| compound | space group | case | functional | result |
|---|---|---|---|---|
| VNi₁₂Sb₃ | P4/mmm | Al(Ni) defect (site 5 of 5), 4.17% Al | r2SCAN | DOS near E_F (about ±0.4 eV) 0.788 states/eV per atom |
| nickel chloride | P6₃mc | atomically thin sheet, 2 layers | TASK | net magnetization 0.67 Bohr magnetons per atom |
| TiTaAlN | P-6m2 | (11-20) surface, 7.5 Å film | HSE12s+SOC | computed band-gap energy 0.00 eV |
| Tl₂HgGeTe₄ (001) surface | I4̄2m | 10.5 Å film | LDA | WF 4.99 eV |
| L12 TiCo₃ | Pm3̄m | Ni(Co) defect, 1 in 24 | PBEsol | substitution energy E_sub -0.25 eV |
| Y5HfN6 | C2/m | neutral Y vacancy (site 1 of 3), 36-atom cell | HSE06 | DOS near E_F (about ±0.4 eV) 0.001 states/eV per atom |
| ordered Al₀.₅In₀.₅SiS₃ | P312 | - | r2SCAN | effective mass of electrons 0.27 mₑ |
| Ti4SiCN | Cmc21 | - | PBEsol | ΔE_f -1.18 eV/atom |
| Ru₃Pt₅Al₈ | Pm3̄m | - | PBEsol | computed band-gap energy 0.00 eV |
| FePd₆In | P4/mmm | Zn(In) defect, 1 in 4 | PBEsol+DMFT | largest persistent d-electron local moment in the paramagnet 2.947 Bohr magnetons; instantaneous d-shell moment (maximum over sites) 3.064 Bohr magnetons |
| nickel pyrovanadate | C2/m | N(O) defect (2-fold site), 1 in 21 | HSE06 | computed widest DOS gap near the Fermi level E_F 1.780 eV; computed E_LUMO − E_HOMO 0.000 eV; net spin magnetisation per cell 11 Bohr magnetons; highest spin magnetic moment among all atomic sites 1.737 Bohr magnetons |
| InAl2BP4 | Pm | neutral In-on-B antisite, 32-atom cell, from the pure elements | PBEsol | ΔE_f -1.37 eV |